- rhombohedral ordered Cd₀.₈Hg₀.₂Te (space group R3m), +0.8% (0001) biaxial strain: PET-OMat-S (machine-learned potential) strain energy 0.982 meV/atom, ⟨σ_∥⟩ (tension positive) 0.522 GPa
- LiNbO3-type ZnGeO3 (space group R3c), +2% biaxial strain in the (0001) plane, other dimensions held: PET-MAD-S 1.6 (machine-learned potential) strain energy 13.20 meV/atom, ⟨σ_∥⟩ (tension positive) 10.66 GPa
- Rb4Si2GeCS2 (space group Cm), +2.4% uniaxial strain along [100], other dimensions held: DFT (PBE) strain energy 1.498 meV/atom, σ (uniaxial, tension positive) 0.699 GPa
- AuCr2GaO4 (space group C2/m), +1% biaxial strain in the (001) plane: SevenNet-0 (machine-learned potential) (remark: not the ground state) strain energy 1.728 meV/atom, ⟨σ_∥⟩ (tension positive) 2.292 GPa
- monoclinic ScNbNi₂ (space group Pm), under uniaxial strain of -1.5% in the [001] direction: MACE-MPA-0 (machine-learned potential) strain energy 0.633 meV/atom, σ (uniaxial, tension positive) -0.874 GPa
- monoclinic SnWO₅ (space group Pm), +2.25% (010) biaxial strain: r2SCAN meta-GGA (remark: doubtful) strain energy 12.28 meV/atom
- rhombohedral ordered Cd₀.₅Zn₀.₅Te (space group R3m), +2% (0001) biaxial strain: PET-OMat-S (machine-learned potential) strain energy 5.783 meV/atom, ⟨σ_∥⟩ (tension positive) 1.369 GPa
- monoclinic Sb₂S₃ (space group C2/m), under uniaxial strain of -4.5% in the [100] direction: SevenNet-0+D3(BJ) (machine-learned potential) strain energy 7.146 meV/atom, σ (uniaxial, tension positive) -2.192 GPa
- monoclinic Y₃In₃AlGaN₈ (space group Cm), under uniaxial strain of +2.4% in the [001] direction: PET-OMAD-S (machine-learned potential) strain energy 2.268 meV/atom, σ (uniaxial, tension positive) 1.740 GPa
- trigonal W₂Mo₂S₅Se₃ (space group P3m1), +2.4% (0001) biaxial strain: r2SCAN+D3(BJ) strain energy 17.75 meV/atom, ⟨σ_∥⟩ (tension positive) 6.006 GPa
- RuNiAl2 (space group P4/mmm), +1.6% uniaxial strain along [001]: PET-OMat-S (machine-learned potential) strain energy 2.280 meV/atom, σ (uniaxial, tension positive) 3.405 GPa
- tetragonal EuZn₂Ge₂ (space group P4/nmm), +1.5% (110) biaxial strain: PET-OMat-S (machine-learned potential) strain energy 3.095 meV/atom, ⟨σ_∥⟩ (tension positive) 1.616 GPa
- trigonal BeZnSe₂ (space group P3m1), shear strain of +1.5% between the [0001] and [11-20] directions: PET-OMat-S+D3(BJ) (machine-learned potential) strain energy 0.483 meV/atom, shear stress component 0.503 GPa
- cubic Si₄GeC₃ (space group P-43m), under uniaxial strain of +2% in the [111] direction: r2SCAN meta-GGA strain energy 5.348 meV/atom, σ (uniaxial, tension positive) 6.756 GPa
- monoclinic ScInSi₂O₇ (space group C2), +1% (001) biaxial strain: DFT (PBEsol) strain energy 1.417 meV/atom, ⟨σ_∥⟩ (tension positive) 2.132 GPa
- cubic CsO4Cl (space group F-43m), +2.4% biaxial strain in the (001) plane: PW91 strain energy 1.825 meV/atom, ⟨σ_∥⟩ (tension positive) 0.522 GPa
- WMo (space group Cmmm), +2.4% biaxial strain in the (100) plane: EAM (force field) strain energy 29.69 meV/atom, ⟨σ_∥⟩ (tension positive) 12.11 GPa
- zinc-blende GeC (space group F-43m), +2% biaxial strain in the (001) plane: revPBE+D3(BJ) strain energy 10.32 meV/atom, ⟨σ_∥⟩ (tension positive) 6.789 GPa
- monoclinic SnGeS₂Se₂ (space group Pm), under uniaxial strain of +2.4% in the [001] direction: PET-OMAD-S+D3(BJ) (machine-learned potential) strain energy 3.727 meV/atom, σ (uniaxial, tension positive) 2.349 GPa
- tetragonal MgZn₂O₃ (space group I-4m2), ε_biax = +2.4% in the (001) plane, all other strains zero: DFT (PBEsol) strain energy 11.66 meV/atom, ⟨σ_∥⟩ (tension positive) 6.287 GPa
- tetragonal ThPt₂Ge₂ (space group P4/nmm), +1% (001) biaxial strain: PET-OMat-S (machine-learned potential) strain energy 1.406 meV/atom, ⟨σ_∥⟩ (tension positive) 1.104 GPa
- monoclinic YScN₂ (space group C2/m), under uniaxial strain of +0.8% in the [100] direction: DFT (PBEsol) strain energy 0.793 meV/atom, σ (uniaxial, tension positive) 2.639 GPa
- rhombohedral Y₂Sc₃N₅ (space group R-3m), -4.5% (0001) biaxial strain: DFT (PBE) strain energy 72.92 meV/atom, ⟨σ_∥⟩ (tension positive) -21.51 GPa
- ReMoO6 (space group P4/nmm), -4.5% biaxial strain in the (001) plane, other dimensions held: MACE-MPA-0 (machine-learned potential) strain energy 93.18 meV/atom, ⟨σ_∥⟩ (tension positive) -25.92 GPa
- BaSrZr2O6 (space group Amm2), +4.5% biaxial strain in the (001) plane, other dimensions held: rigid-ion Morse (force field) (remark: doubtful) strain energy 67.75 meV/atom, ⟨σ_∥⟩ (tension positive) 14.70 GPa
- WZ GaAs, [0001] axis strained by +1.5%, remaining dimensions unchanged: PW91 strain energy 2.028 meV/atom, σ (uniaxial, tension positive) 1.921 GPa
- cubic MnTi₂O₄, under uniaxial strain of +1% in the [001] direction: PET-OMat-S (machine-learned potential) strain energy 0.100 meV/atom, σ (uniaxial, tension positive) 0.247 GPa
- wurtzite CdSe (space group P63mc), +1.5% shear strain between [11-20] and [1-100]: bond-order (force field) strain energy 0.388 meV/atom, shear stress component 0.290 GPa
- monoclinic PdAuSn₆Bi₂ (space group P2), -1.2% (100) biaxial strain: DFT (PBEsol) strain energy 1.872 meV/atom, ⟨σ_∥⟩ (tension positive) -0.944 GPa
- Ta₃AlC₂ MAX phase, -1.2% (10-10) biaxial strain: PET-OMat-S (machine-learned potential) strain energy 5.370 meV/atom, ⟨σ_∥⟩ (tension positive) -5.388 GPa
- orthorhombic Ba₄AlSn₃ (space group Pmm2), +3.6% (001) biaxial strain: PET-MAD-S 1.6 (machine-learned potential) strain energy 17.41 meV/atom, ⟨σ_∥⟩ (tension positive) 1.896 GPa
- rhombohedral GeBiSbTe₄ (space group R3m), -0.5% (0001) biaxial strain: DFT-LDA strain energy 0.377 meV/atom, ⟨σ_∥⟩ (tension positive) -0.404 GPa